Calculated properties

Q: What does DFT (r2SCAN) give for orthorhombic CsK2AuO2 (space group Pnma, orthorhombic)?
A: The absolute value of the nuclear quadrupole coupling constant of potassium is 5.09 MHz and the highest K NQR frequency is 2.62 MHz.

Q: What does DFT (r2SCAN) give for tetragonal Mg3Au13 (space group P4mm, tetragonal)?
A: The formation energy per atom is -0.31 eV/atom.

Q: What does DFT (r2SCAN) give for orthorhombic Ce2AcCuN4 (space group Cmcm, orthorhombic)?
A: The electron effective mass along [100] is 6.4 m₀, the effective electron mass in the b direction is 12 m₀ and the electron m* (∥ c) is 14 m₀.

Task: estimate the DFT (r2SCAN) result for α-dizinc pyrophosphate (space group C2/c, monoclinic).
Answer: distance to the convex hull 0.0 meV per atom, atomization energy per atom 4.88 eV/atom and crystal density 4.16 g cm⁻³
When Zn2P2O7 (α, C2/c) is measured, the density is 4.13 g/cm³ (single crystal, X-ray density, X-ray diffraction).